Computed values

Task: estimate the r2SCAN result for an O atom (bonded to 1 In and 2 Ga; 2.99 Å from the defect) at an O vacancy (charge 0; the missing O was bonded to 4 In; nearest metals In at 1.8 Å, In at 2.2 Å, In at 2.3 Å, In at 2.4 Å and Ga at 3.6 Å) in amorphous ternary oxide containing indium and gallium in a mole ratio of 3 to 1 (remark: such values missed their lab check; a learned potential made the glass).
Answer: electric quadrupole coupling constant C_Q of the O-17 nucleus 6.05 MHz and asymmetry parameter η of the electric field gradient tensor 0.49

Task: estimate the r2SCAN result for zinc and titanium co-doped zinc blende GaN, 8.33 at.% Zn and 8.33 at.% Ti on the cation sublattice (zero external stress, random alloy modelled by one Ga40Zn4Ti4N48 SQS) (remark: not checked against measurements).
Answer: energy relative to the wurtzite phase 0.4 meV per formula unit

Q: What does r2SCAN give for glide on (111) with slip vector 1/2[1-10] in CdTe (space group F-43m) (shuffle set, free-electron concentration of 2×10²⁰ cm⁻³) (remark: not checked against measurements)?
A: The unstable SFE with both in-plane and out-of-plane relaxation is 387 mJ/m² and the fraction of the full slip at which the generalized stacking fault energy peaks, also relaxed laterally is 0.5.

Task: estimate the r2SCAN+rVV10 result for zinc blende GaN doped with 25% Dy on the cation sites (zero external stress, random alloy modelled by one Ga36Dy12N48 SQS) (remark: not checked against measurements).
Answer: energy relative to the wurtzite phase 73.8 meV per formula unit

Task: estimate the HSE06 result for an Al vacancy in AlN (charge -1, spin 1, about Cs symmetry, nucleus: N with 4 Al at 1.89 to 1.93 Å, 2.88 Å from the atom with the most spin, mean of 3 alike).
Answer: ¹⁴N isotropic hyperfine coupling constant 1.95 MHz, axial part b of the ¹⁴N hyperfine interaction (A∥ = a_iso + 2b) 1.04 MHz, ¹⁴N quadrupole coupling constant e²qQ/h 0.12 MHz, η_Q 0.67, spin density integrated over the atom's Voronoi cell 0.035 electrons and atomic s spin population ρ_s (PAW sphere) 0.002 electrons

Task: estimate the r2SCAN + Boltzmann transport result for hcp Ru(10-12) with a flat, clean surface (cut with its top layer 0.53 Å above the next, primitive surface cell) (remark: this method missed its lab check).
Answer: surface diffuseness 1 − p (0 = fully specular) 0.770, resistivity increase due to surface scattering times film thickness, per surface, for thick films, averaged over the direction of current flow 7.65 μΩ cm nm, thickness-normalized surface resistivity contribution, Δρ·t per surface, thick film, [1-210] current direction 3.87 μΩ cm nm, thickness-normalized surface resistivity contribution, Δρ·t per surface, thick film, [10-1-1] current direction 11.44 μΩ cm nm, non-specularity 1 − p of electron scattering, unrelaxed geometry (0 if specular) 0.720 and surface-scattering contribution to the resistivity–thickness product per surface, thick-film limit, for fully diffuse scattering (p = 0) 9.94 μΩ cm nm

Q: What does HSE06 on r2SCAN geometries give for an O atom (of a hydroxyl; neighbours In at 2.12 Å (which has 6 O), In at 2.12 Å (6 O); H at 0.963 Å; 0.96 Å from the defect) at an O vacancy holding two H (charge +2; as one H on metal and a hydroxyl; the missing O was bonded to 2 Ga and 1 Zn; nearest metals Ga at 1.8 Å, Ga at 1.9 Å, Zn at 2.5 Å, Zn at 3.9 Å and Ga at 3.9 Å) in InGaZnO4 in the amorphous state (remark: such values missed their lab check; a learned potential made the glass; the sign means little, as η is near 1)?
A: The electric quadrupole coupling constant C_Q of the O-17 nucleus is -7.41 MHz and the asymmetry parameter η of the electric field gradient tensor is 0.94.

Task: estimate the LDA result for CaTiO3 crystallized in a perovskite lattice (coherent (001) layer, biaxial misfit strain u_m = 0%, Pnma phase, pseudo-cubic axes ordered a ≤ b) (remark: the same calculation in r2SCAN+rVV10 missed its lab check; r2SCAN+rVV10 missed a lab check of how strain shifts anatase's soft mode).
Answer: soft-mode frequency along the a axis 106 1/cm, soft-mode frequency ω_s in the b direction 95 1/cm, c-axis soft-mode frequency 106 1/cm, soft-mode fraction of the ionic dielectric tensor component ε_ion,aa 0.26, Δε_soft/ε_ion along b 0.54 and ratio of the soft-mode dielectric strength to the ionic permittivity along c 0.70

Q: What does r2SCAN on HSE06 geometries give for Si incorporated on the Hf sublattice complexed with an interstitial N atom in m-HfO2 (charge 0, spin 1/2, about C1 symmetry, nucleus: O with 1 Si at 1.85 Å and 3 Hf at 2.21 to 2.49 Å, 2.68 Å from the atom with the most spin) (remark: this charge is never the stable one)?
A: The e²qQ/h for ¹⁷O is -3.04 MHz and the spin density integrated over the atom's Voronoi cell is 0.014 electrons.

Task: estimate the r2SCAN+rVV10 result for monoclinic (P21/c) HfO2 with Ti on 9.38% of the cation sites (stress-free, one quasi-random Hf29Ti3O64 cell).
Answer: mean Born dynamical charge of Ti 5.07 e, mean Born dynamical charge of Hf 5.18 e and mean Born dynamical charge of O -2.58 e

Task: estimate the r2SCAN-D4//ωB97X-D3(BJ) result for the gas-phase dissociative ionization e⁻ + CuHF → CuH + F⁺ + 2 e⁻ (remark: not checked against measurements).
Answer: 0 K thermochemical threshold energy 21.04 eV

Task: estimate the transition-state theory on HSE06-D3(BJ)//r2SCAN+rVV10 result for the reaction O-SiH2(NEt2)* + NH2 → O-SiH(NEt2)* + NH3 (hydrogen abstraction by a radical; following O-H* + SiH2(NEt2)2 → O-SiH2(NEt2)* + HNEt2; the grafted Si is bonded to one O of the surface) on OH-terminated α-cristobalite SiO2(101) with 4.9 OH nm⁻² as single silanols (1.63 nm² supercell) (remark: not checked against measurements; depends by tenths of an eV on whether the radical is hydrogen-bonded; depends on whether the radical takes a hydrogen bond).
Answer: common logarithm of the rate coefficient in s⁻¹ for reaction from the adsorbed state at T = 400 °C 11.4

Q: What does r2SCAN+rVV10//rev-vdW-DF2 give for adsorbed PH3 on Al/Rh-terminated RhAl(110) (remark: the same calculation in rev-vdW-DF2 missed its lab check)?
A: The adsorbate binding energy (negative = attractive) is -1.82 eV.

Task: estimate the r2SCAN+rVV10 result for Ir_6 cluster on β-Si3N4(10-10) with 4.5 NH2 and 4.5 NH groups per nm² (lowest-energy isomer identified, without surface reaction) (remark: this method missed its lab check; an atom lies within the surface; may include a change of the surface itself; rests on an intact structure that is metastable against reacting with the surface).
Answer: binding energy per atom relative to isolated adatoms (positive = bound) 2.29 eV and detachment energy of one atom to an isolated adatom 2.89 eV

Task: estimate the r2SCAN result for interstitial O in Cu (space group Fm-3m) (remark: not checked against measurements).
Answer: site energy of O relative to its most favourable site, E_f − E_f,min 0.00 eV

Task: estimate the rev-vdW-DF2//r2SCAN+rVV10 result for Mo(CO)6 adsorbed on a full inhibitor layer of butyl(dimethylamino)dimethylsilane (bound by SiMe2(nBu)(NMe2) + H* → SiC6H15* + C2H7N; 2.7 per nm²) on non-crystalline Al2O3 with 7.2 surface OH groups per square nanometer (1.11 nm² supercell) (remark: not checked against measurements; one patch of a glass that a learned potential made; the slab has a lower form).
Answer: molecular E_ads, negative for exothermic adsorption -0.39 eV